Calculated properties

r²SCAN run on O vacancy with 2 added H atoms near the amorphous Al2O3/bixbyite In2O3(001) interface, 0.1 Å into the a-Al2O3 from interface 1 (remark: one site in one model; a nearby site is lower; a lower state of another sort isn't counted; a lower structure may be missing; the passivant doesn't stay bonded at the defect; binding against interstitial H probably comes from the glass's unlike sites, not an attraction; the defect moves or rebonds away from this site; includes a wider rearrangement of the stack; an unsure charge correction; not checked against measurements) finished: binding energy (positive if bound) relative to 2 separate atoms of interstitial H 4.9 Å into the amorphous Al2O3 (Fermi level at mid-gap of bixbyite In2O3) = 1.02 eV
ωB97X-D3(BJ) run on gaseous CoCp(CO)(PH3)⁺, doublet, cation of: carbonyl(cyclopentadienyl)(phosphine)cobalt finished: Hirshfeld charge of the cobalt atom = 0.12 e, cyclopentadienyl Hirshfeld charge q(Cp) = 0.33 e, total Hirshfeld charge of the carbon monoxide ligand = 0.15 e, sum of Hirshfeld atomic charges over the phosphine ligand = 0.39 e, Hirshfeld ρs(Co) = 0.97, total Hirshfeld spin population of the C5H5 fragment = 0.01
r²SCAN run on defect complex of an oxygen vacancy and an added nitrogen atom near the a-SiO2/a-InGaZnO4 heterointerface (model 2), 3.2 Å into the a-InGaZnO4 from interface 1 (remark: one site in one model; a nearby site is lower; a lower state of another sort isn't counted; a lower structure may be missing; not checked against measurements) finished: Eb(N) at EF = EV of a-InGaZnO4 (vs. free N atom, Eb > 0 means bound) = 2.13 eV, N binding energy with EF at midgap of a-InGaZnO4 (free-atom reference, positive = bound) = 3.71 eV
ωB97M-V//ωB97X-D3(BJ) run on gas-phase dissociative ionization e⁻ + 1-C4H8 → allyl + CH3⁺ + 2 e⁻, parent molecule: 1-butene, allyl: allyl radical finished: thermodynamic threshold energy at 0 K = 12.91 eV
RPBE//rev-vdW-DF2 run on Si2H6(ads) on TiSi2(111) (C54 phase, Si-terminated, precovered with N(CH3)2 at 3.7 × 10¹⁴ cm⁻²), 1.36 nm² of surface per periodic cell (remark: the same calculation in rev-vdW-DF2 missed its lab check on clean surfaces; an adsorbed state may be short-lived; it may split as it lands; it binds differently on the clean surface) finished: ΔE_ads relative to the clean surface (positive = weaker adsorption) = -0.02 eV
rev-vdW-DF2 run on MoO(H2O)(NH) adsorbed on Mo/N-terminated β-Mo2N(001) (remark: this method missed its lab check) finished: formation energy taking Mo(s), NH3(g), H2O(g) and H2(g) as the reference states = -2.19 eV
r²SCAN run on an extra Ru atom in hydrogenated amorphous carbon (a-C:H) with 36% H, charge -1, mean over cells' lowest sites (remark: the glass is a bond-switching model) finished: Bader effective charge of Ru, positive for electron loss = 0.49 e, total magnetic moment = 1 μB
r²SCAN run on gadolinium and niobium co-doped HfO2, monoclinic P21/c polymorph, 6.25% and 6.25% of cation sites respectively, cell and ions relaxed to zero stress, single Hf28Gd2Nb2O64 SQS cell (remark: not checked against measurements) finished: total energy relative to the ferroelectric orthorhombic phase (Pca21) = -49.9 meV per formula unit
r2SCAN + transition-state theory with a kT/h prefactor run on threefold-coordinated N with a dangling bond (bonded to two Si and one Ga) near Si3N4/GaN interfaces on polar GaN faces, 1.1 Å into the amorphous Si3N4 from interface 1, the Ga face, (0001), of GaN against Si3N4, total charge 0, reaction: N• + H2 → N-H + H (remark: one path at one site in one model; the released atom ends up bonded, not free; the products have a lower arrangement; not checked against measurements) finished: log10(k_reverse [s⁻¹]) at 125 °C, incl. ZPE = -0.9, log10(k_reverse [s⁻¹]) at 400 °C, incl. ZPE = 5.0
ωB97X-D3(BJ) run on gaseous Ti(OMe)2⁻, doublet, anion of: dimethoxotitanium finished: Hirshfeld charge of the titanium atom = -0.19 e, partial charge on each coordinated methoxy group in the Hirshfeld scheme = -0.40 e, Hirshfeld ρs(Ti) = 1.04, spin population per OMe ligand (Hirshfeld) = -0.02
HSE06 (relaxed in HSE06) run on F on O's site in amorphous In-Ga oxide (In:Ga = 1:2), at an O site originally bonded to Ga at 1.78 Å, In at 2.05 Å, In at 2.12 Å, Fermi level at the conduction band minimum, against ½F2 and ½O2 (remark: a learned potential made the glass; not checked against measurements; one site in one model) finished: energy required to form the defect in charge state +1 = -0.53 eV
r2SCAN+rVV10 on rev-vdW-DF2 geometries run on bare Rh(111), ordered monolayer of the thiol C4H10S (R-SH → RS* + ½ H2, R = butyl), 4.6 molecules per nm², 2 per cell (remark: not checked against measurements) finished: monolayer formation energy per molecule from the uncoated substrate and the vapor (negative values favorable) = -2.38 eV, Φ_bare = 5.25 eV
r²SCAN run on amorphous In-Ga-Zn-O (In:Ga:Zn = 10:1:1), In atom (bonded to 6 O at 2.12 to 2.41 Å), pristine, quenched model 3 (remark: such values missed their lab check, which had only other elements; a learned potential made the glass) finished: indium-115 quadrupolar coupling C_Q = -227 MHz, ηQ = 0.59
r2SCAN+rVV10 run on bare m-WO3(001) with adsorbed HCOOH, adsorbed as the whole molecule, 0.92 per square nanometre finished: Bader net charge on the adsorbed molecule or its fragments = 0.05 e, vacuum level shift ΔE_vac due to adsorption = -0.56 eV
rev-vdW-DF2 run on SiCl adsorbed on Ni(111), 0.85 nm² of surface per periodic cell (remark: a forced packing, past saturation; lies above a mixture of thinner and denser layers in rev-vdW-DF2) finished: work function at a coverage of 11.8 per nm² = 5.05 eV, mean Bader charge per adsorbate at 11.8 per nm² = 0.37 e
LC-ωPBE-D3(BJ)/SMD//B3LYP-D4 with no outer waters run on aqueous conversion of [Ru(OH)5(H2O)]⁻ (octahedral, triplet) to [Ru(OH)5]⁻ (trigonal bipyramidal, singlet), equation balanced using liquid H2O (remark: not checked against measurements) finished: standard Gibbs free energy change at 25 °C = 21.9 kJ mol⁻¹